HSE06 gives CeAgPa2O8 (F222, No. 22) a sizes of the largest moments within atomic spheres (Ag) of 0.50 μB and a sizes of the largest moments within atomic spheres (O) of 0.12 μB. HSE06 predicts that Ca3VCl8 (R-3m, No. 166) has a sizes of the largest moments within atomic spheres (V) of 2.54 μB. HSE06 predicts that TlTi2Cl6 (C2/m, No. 12) has a sizes of the largest moments within atomic spheres (Ti) of 1.18 μB. HSE06 predicts that KLi2CeI6 (R3) has a sizes of the largest moments within atomic spheres (Ce) of 1.01 μB.